Simulation summary

Se on S's site beside a vacancy of S across the layer in free-standing monolayer 2H-WS2; dielectric-dependent range-separated hybrid r²SCAN; favoured charge state q for EF in the middle of the gap: 0.00 e; highest accessible stable charge state q: 0.00 e; q_min (stable charge states): -1 e
O on B's site beside O on N's site in free-standing monolayer h-BN; HSE06 hybrid DFT; favoured charge state q for EF in the middle of the gap: 0.00 e; highest accessible stable charge state q: 0.00 e; q_min (stable charge states): -1 e
Ga adatom on a freestanding 2H-WSe2 monolayer; rev-vdW-DF2; favoured charge state q for EF in the middle of the gap: 1 e
isolated Cl adatom on an unsupported GaTe monolayer; r²SCAN+rVV10; favoured charge state q for EF in the middle of the gap: -1 e
Co_Zr point defect in suspended monolayer 1T-ZrSe2; dielectric-dependent range-separated hybrid r²SCAN; favoured charge state q for EF in the middle of the gap: -1 e; highest accessible stable charge state q: 0.00 e; q_min (stable charge states): -2 e
Pb on Se's site in free-standing monolayer 2H-MoSe2; r²SCAN+rVV10; favoured charge state q for EF in the middle of the gap: 0.00 e
extra Al atom on the surface of free-standing puckered monolayer GeS; dielectric-dependent range-separated hybrid r²SCAN; favoured charge state q for EF in the middle of the gap: 1 e; highest accessible stable charge state q: 1 e; q_min (stable charge states): -1 e
substitutional carbon on the sulfur sublattice of an unsupported 2H-MoS2 monolayer at 4% tensile biaxial strain; r²SCAN+rVV10; favoured charge state q for EF in the middle of the gap: 0.00 e
Te-substitutional W in freestanding ML 2H-MoTe2; HSE06 hybrid DFT; favoured charge state q for EF in the middle of the gap: 0.00 e; highest accessible stable charge state q: 1 e; q_min (stable charge states): -1 e